{"compound": "(10-10)-oriented SnPd6Sb2 surface", "space_group": "P-62m", "system": "19.3 Å film", "method": "HSE06 hybrid DFT", "average DOS within approximately ±0.2 eV of the Fermi level [states/eV per atom]": 0.284}